compound & symmetry & system & functional & remark & result \\
\hline
hexagonal Ti$_{2}$Al & P6$_{3}$/mmc & (10$\bar{1}$0) facet, 3.9 Å film & HSE12s & - & D(E) averaged from about 0.2 eV below to about 0.2 eV above E$_{F}$ 1.202 states/eV per atom \\
tetragonal CaCoF$_{4}$ & I4$_{1}$/a & - & r2SCAN & - & formation energy -3.22 eV atom⁻¹ \\
rhombohedral KTlCl$_{2}$ & R$\bar{3}$m & Va$_\text{Tl}^{×}$, 28-atom cell, from the pure elements & r2SCAN & - & energy of formation 2.88 eV \\
orthorhombic GaAl$_{2}$As$_{2}$Sb & Imm2 & (010) facet, 12.4 Å film & r2SCAN & - & surface energy 0.86 J/m2 \\
monoclinic Sc$_{3}$InAl$_{3}$N$_{7}$ & Cm & O$_\text{i}^{×}$, 42-atom cell, from the pure elements & optB86b-vdW & doubtful: it includes the strain energy of another functional's geometry & energy of formation -0.04 eV \\
Cd3ZnSn2O8 & Imm2 & Al substituting for Sn, 1 in 4 & r2SCAN & doubtful & net spin magnetization integrated over the cell 1 Bohr magnetons; highest spin magnetic moment among all atomic sites 0.206 Bohr magnetons \\
SrHN & I4mm & (110) surface, 10.6 Å film & optB88-vdW & - & E$_{vac}$ − E$_{VBM}$ 2.33 eV \\
trigonal SrCaCu$_{2}$As$_{2}$ & P$\bar{3}$m1 & - & PBEsol & - & elastic stiffness constant C$_{33}$ 84.91 GPa; elastic stiffness constant C$_{44}$ 39.74 GPa; Hill-averaged Poisson ratio 0.221; longitudinal wave speed c$_{L}$ in a polycrystal 4.870 km s⁻¹; shear sound speed (polycrystalline) 2.915 km s⁻¹; Debye temperature from elastic constants 351.3 K \\
tetragonal V$_{4}$Ru$_{4}$Ir$_{5}$ & I4/m & - & rev-vdW-DF2 & doubtful: it includes the strain energy of another functional's geometry & formation energy -0.31 eV atom⁻¹ \\
orthorhombic Sn$_{3}$SiGe & Imma & - & PET-OMAD-S (machine-learned potential) & - & bulk modulus 50 GPa \\
monoclinic NbWGe$_{4}$ & C2/m & (110) facet, 12.4 Å film & r2SCAN & - & surface energy 1.66 J/m2 \\
orthorhombic Mn$_{3}$Fe$_{2}$Co$_{6}$Ge & Imm2 & - & PET-OMat-S (machine-learned potential) & - & G$_{VRH}$ 89.87 GPa; VRH-averaged elastic modulus E 229.1 GPa; highest Γ-point phonon frequency of the simulation cell 292.6 cm-1; energy of mixing ΔE$_{mix}$ (reference states: Mn$_{5}$Co$_{6}$Ge and Fe$_{5}$Co$_{6}$Ge, both in space group Immm) -5.779 meV/atom; Hill-averaged Poisson ratio 0.275; longitudinal wave speed c$_{L}$ in a polycrystal 5.909 km s⁻¹ \\
TiSi2C3 & Imm2 & (010) surface, 9.6 Å film & PBEsol+DMFT & - & max. long-lived d moment (PM state) 0.000 Bohr magnetons; largest equal-time local magnetic moment of any d shell 1.449 Bohr magnetons \\
orthorhombic Sn$_{3}$Si$_{2}$ & Imma & - & optB86b-vdW & doubtful: it includes the strain energy of another functional's geometry & formation energy 0.15 eV atom⁻¹ \\
VSi2O6 & C2/c & (001) surface, 7.5 Å film & r2SCAN+rVV10 & - & work function 7.17 eV \\
anti-K2NiF4-type K$_{4}$OBr$_{2}$ & - & (100) facet, 5.1 Å film & HSEsol+SOC & - & calculated bandgap 2.32 eV \\